DFT results

When Cr₄Se₈Si in No. 216 is calculated with r2SCAN meta-GGA, the nearest neighbours (Si–Se) is 2.33 Å and the nearest neighbours (Cr–Se) is 2.46 Å.

We ran r²SCAN+U on Fe3(BO3)2 in Pnnm and found that its nearest neighbours (B–O) is 1.37 Å and its nearest neighbours (Fe–O) is 2.05 Å.

We ran r2SCAN meta-GGA on Zr2NiPdCu2Ga2 in P-4m2 and found that its nearest neighbours (Zr–Cu) is 2.65 Å, its nearest neighbours (Zr–Ni) is 2.65 Å, its nearest neighbours (Cu–Ga) is 2.66 Å, its nearest neighbours (Ni–Ga) is 2.66 Å and its nearest neighbours (Pd–Ga) is 2.72 Å.

We ran r2SCAN meta-GGA on NbMnRuZn in F-43m and found that its nearest neighbours (Mn–Zn) is 2.67 Å, its nearest neighbours (Nb–Mn) is 2.67 Å and its nearest neighbours (Nb–Ru) is 2.67 Å.

We ran r²SCAN+rVV10 on potassium thallium mercury selenide (KTlHgSe₂) in No. 49 and found that its nearest neighbours (Hg–Se) is 2.44 Å, its nearest neighbours (K–Se) is 3.26 Å and its nearest neighbours (Tl–Se) is 3.26 Å.

We ran r²SCAN+U+rVV10 on Cl₄FK₂V in No. 123 and found that its nearest neighbours (V–F) is 1.96 Å, its nearest neighbours (V–Cl) is 2.38 Å and its nearest neighbours (K–Cl) is 3.20 Å.

We ran r2SCAN meta-GGA on AgAuSn6 in R-3 and found that its nearest neighbours (Au–Sn) is 2.80 Å and its nearest neighbours (Ag–Sn) is 2.84 Å.

When SrAuGa3 in I4mm is calculated with r2SCAN meta-GGA, the nearest neighbours (Au–Ga) is 2.58 Å and the nearest neighbours (Sr–Ga) is 3.32 Å.

When manganese tantalum sulfide (MnTa₃S₆) in No. 182 is calculated with r2SCAN meta-GGA, the nearest neighbours (Ta–S) is 2.47 Å and the nearest neighbours (Mn–S) is 2.52 Å.

We ran r2SCAN meta-GGA on KScSiS4 in P21 and found that its nearest neighbours (Si–S) is 2.09 Å, its nearest neighbours (Sc–S) is 2.61 Å and its nearest neighbours (K–S) is 3.15 Å.

When calcium copper aluminum silicide (CaCu₂AlSi) in No. 44 is calculated with r2SCAN meta-GGA, the nearest neighbours (Cu–Si) is 2.34 Å, the nearest neighbours (Cu–Al) is 2.47 Å and the nearest neighbours (Ca–Cu) is 3.07 Å.

When cesium rubidium palladium fluoride (CsRb₂PdF₅) in No. 127 is calculated with r2SCAN meta-GGA, the nearest neighbours (Pd–F) is 1.96 Å, the nearest neighbours (Rb–F) is 2.76 Å and the nearest neighbours (Cs–F) is 3.20 Å.

We ran r2SCAN meta-GGA on Ir₃ZnAl₂ intermetallic in No. 123 and found that its nearest neighbours (Ir–Al) is 2.55 Å and its nearest neighbours (Ir–Zn) is 2.62 Å.

We ran r2SCAN meta-GGA on Sc₂AuZn₂ intermetallic in No. 8 and found that its nearest neighbours (Zn–Zn) is 2.61 Å, its nearest neighbours (Au–Zn) is 2.73 Å, its nearest neighbours (Sc–Au) is 2.77 Å and its nearest neighbours (Sc–Zn) is 2.80 Å.

We ran r2SCAN meta-GGA on lithium calcium neptunium oxide (LiCa₂NpO₆) in No. 146 and found that its nearest neighbours (Np–O) is 2.01 Å, its nearest neighbours (Li–O) is 2.13 Å and its nearest neighbours (Ca–O) is 2.32 Å.

We ran r2SCAN meta-GGA on Zn₄InSn intermetallic in No. 216 and found that its nearest neighbours (Zn–Zn) is 2.68 Å, its nearest neighbours (Zn–In) is 3.16 Å and its nearest neighbours (Zn–Sn) is 3.16 Å.

When lithium barium calcium arsenide (Li₂BaCaAs₂) in No. 164 is calculated with r2SCAN meta-GGA, the nearest neighbours (Li–As) is 2.64 Å, the nearest neighbours (Li–Ca) is 2.98 Å and the nearest neighbours (Ba–As) is 3.45 Å.

When Hf₃Ag₂In₃ intermetallic in No. 71 is calculated with r2SCAN meta-GGA, the nearest neighbours (Ag–In) is 2.91 Å, the nearest neighbours (Hf–Ag) is 2.94 Å, the nearest neighbours (Hf–Hf) is 3.10 Å and the nearest neighbours (Hf–In) is 3.12 Å.

We ran r²SCAN+rVV10 on Br₂Cl₄TiTl₂ in No. 12 and found that its nearest neighbours (Ti–Cl) is 2.33 Å, its nearest neighbours (Ti–Br) is 2.53 Å and its nearest neighbours (Tl–Br) is 3.41 Å.

When cesium cerium actinium sulfide (Cs₂CeAc₂S₆) in No. 12 is calculated with r²SCAN+rVV10, the nearest neighbours (Ce–S) is 2.74 Å, the nearest neighbours (Ac–S) is 2.97 Å and the nearest neighbours (Cs–S) is 3.53 Å.

When MgV2Ga4 in I4/mmm is calculated with r2SCAN meta-GGA, the nearest neighbours (Ga–Ga) is 2.63 Å, the nearest neighbours (V–V) is 2.65 Å and the nearest neighbours (Mg–Ga) is 2.72 Å.

We ran r²SCAN+rVV10 on AlAt₄Cu in No. 82 and found that its nearest neighbours (Al–At) is 2.67 Å and its nearest neighbours (Cu–At) is 2.69 Å.

When Ti3VIr6 in P21/m is calculated with r2SCAN meta-GGA, the nearest neighbours (V–Ir) is 2.55 Å and the nearest neighbours (Ti–Ir) is 2.56 Å.

We ran r²SCAN+U on sodium nickel indium oxide (Na₄NiIn₃O₈) in No. 166 and found that its nearest neighbours (Ni–O) is 2.08 Å, its nearest neighbours (In–O) is 2.18 Å and its nearest neighbours (Na–O) is 2.39 Å.

We ran r2SCAN meta-GGA on strontium silver fluoride (Sr₂Ag₂F₇) in No. 12 and found that its nearest neighbours (Ag–F) is 2.09 Å and its nearest neighbours (Sr–F) is 2.37 Å.

We ran r2SCAN meta-GGA on barium manganese nickel phosphide (BaMnNiP₂) in No. 119 and found that its nearest neighbours (Mn–P) is 2.31 Å, its nearest neighbours (Ni–P) is 2.31 Å and its nearest neighbours (Ba–P) is 3.38 Å.

When Ba₈IrPdAu₂ intermetallic in No. 10 is calculated with r2SCAN meta-GGA, the nearest neighbours (Ba–Ir) is 3.05 Å, the nearest neighbours (Ba–Pd) is 3.16 Å and the nearest neighbours (Ba–Au) is 3.26 Å.

When strontium nickel copper germanide (Sr₂NiCuGe₄) in No. 38 is calculated with r2SCAN meta-GGA, the nearest neighbours (Ni–Ge) is 2.38 Å, the nearest neighbours (Cu–Ge) is 2.43 Å and the nearest neighbours (Sr–Ge) is 3.23 Å.

We ran r2SCAN meta-GGA on zirconium tin antimonide (ZrSnSb) in No. 70 and found that its nearest neighbours (Sb–Sb) is 2.96 Å, its nearest neighbours (Zr–Zr) is 2.97 Å and its nearest neighbours (Zr–Sn) is 3.00 Å.

When rubidium gold chloride (Rb₂AuCl) in No. 63 is calculated with r²SCAN+rVV10, the nearest neighbours (Au–Au) is 2.92 Å and the nearest neighbours (Rb–Cl) is 3.18 Å.

When AuFrPo₂ in No. 127 is calculated with r²SCAN+rVV10, the nearest neighbours (Au–Po) is 2.76 Å and the nearest neighbours (Fr–Po) is 4.00 Å.

When Zr₂Pd₅Pt₅ intermetallic in No. 12 is calculated with r2SCAN meta-GGA, the nearest neighbours (Pd–Pd) is 2.78 Å, the nearest neighbours (Pt–Pt) is 2.78 Å, the nearest neighbours (Pd–Pt) is 2.79 Å, the nearest neighbours (Zr–Pd) is 2.79 Å and the nearest neighbours (Zr–Pt) is 2.79 Å.